Simulation summary

* polar orthorhombic (Pca21) Hf0.5Zr0.5O2 with Sr on 6.25% of the cation sites and compensating vacancies on 3.12% of the O sites, clamped to the polar phase's (111) plane at -2% biaxial strain, in its own lowest orientation, one quasi-random Hf15Zr15Sr2O62 cell: r2SCAN+rVV10 mean Bader net atomic charge on strontium 1.60 e, mean Bader net atomic charge on hafnium 2.72 e, mean Bader net atomic charge on zirconium 2.67 e, mean Bader net atomic charge on oxygen -1.36 e